Calculated properties

Compound & System & Method & Remark & Energy barrier of the proposed pathway from the adsorbed reactant [eV] \\
\hline
reaction Mo(CH2CHCH2)Cp(CO)2* → Mo(CH2CHCH)Cp(CO)2* + H* on Mo(110) precovered with 1.7 (Cp) per nm² & 1.75 nm² cell & rev-vdW-DF2 & this method missed its lab check on clean surfaces' barriers; an adsorbed state may be short-lived; no saddle, as the path falls straight to the products & 0.17 \\